Simulation summary

When tetragonal NaBa4Ga2B8O18Br3 (space group P42nm) is calculated with r2SCAN meta-GGA, the electron effective mass in the ab plane is 0.53 m_e and the electron effective mass along c is 0.56 m_e. When tetragonal CsK2Cd2Cl7 (space group I4/mmm) is calculated with r²SCAN+rVV10, the average electron effective mass is 0.50 m_e. We ran r²SCAN shifted to the HSE06 gap on monoclinic LiGeF5 (space group C2/c) and found that its long-wavelength refractive index is 1.39, its ion-clamped dielectric constant is 1.92, its RI at 589 nm is 1.39, its long-wavelength birefringence is 0.009, its birefringence Δn at 589 nm is 0.009 and its νd is 100. When tetragonal FeNi5Cu2 (space group I4/mmm) is calculated with r2SCAN meta-GGA, the average Bader charge of Fe is 0.53 e, the average Bader charge of Ni is -0.11 e and the average Bader charge of Cu is 0.01 e. We ran r2SCAN meta-GGA on NbS (space group Pnma) and found that its Nb 4d PDOS at EF (states/eV/Nb atom) is 1.15 and its S 3p PDOS at EF (states/eV/S atom) is 0.084. When orthorhombic BaUSi2O8 (space group Cmcm) is calculated with HSE06 hybrid DFT, the computed smallest direct gap is 4.67 eV, the computed Eg^SOC is 4.37 eV and the computed Eg^dir (with SOC) is 4.39 eV. When cubic Ba2CaAsO6 (space group Fm-3m) is calculated with r2SCAN meta-GGA, the Ba 5d PDOS at EF (states/eV/Ba atom) is 0.059, the Ca 3d PDOS at EF (states/eV/Ca atom) is 0.020, the As 4s PDOS at EF (states/eV/As atom) is 0.00, the As 4p PDOS at EF (states/eV/As atom) is 0.004 and the O 2p PDOS at EF (states/eV/O atom) is 0.83. We ran r²SCAN+U shifted to the HSE06 gap on triclinic Ac2FeIrO8 (space group P-1) and found that its long-wavelength refractive index is 2.84, its ion-clamped dielectric constant is 8.07, its RI at 589 nm is 3.08, its long-wavelength birefringence is 0.500, its birefringence Δn at 589 nm is 2.154 and its direct absorption edge (α = 1 μm⁻¹) is 1.42 eV. We ran r2SCAN meta-GGA on cubic Ru2ZnGe (space group Fm-3m) and found that its CIE 1976 lightness is 67, its CIELAB a* is -6, its b* is -13 and its colour coordinate C* (CIELAB) is 14. We ran r2SCAN meta-GGA on rhombohedral Rb2Pt3PuO12 (space group R-3m) and found that its minimum platinum–oxygen bond distance d_min is 1.95 angstrom, its minimum plutonium–oxygen bond distance d_min is 1.99 angstrom and its minimum rubidium–oxygen bond distance d_min is 3.00 angstrom. When tetragonal K2MnCrCl6 (space group I4/m) is calculated with r²SCAN+U+rVV10, the electron effective mass mn* (density of states) is 3.4 m_e, the NC (300 K) is 1.5e+20 cm^-3, the separation between the lowest conduction band and the next one of the same spin is 1.66 eV, the hole effective mass is 2.8 m_e, the effective hole mass for density of states calculations is 3.5 m_e and the hole effective density of states (Nv) at room temperature is 1.7e+20 cm^-3. We ran r²SCAN+rVV10 on monoclinic C8H5FO4 (space group P21/m) and found that its hull distance is 186 meV/atom, its cohesive energy is 5.36 eV atom⁻¹ and its D_calc is 1.72 g/cm^3.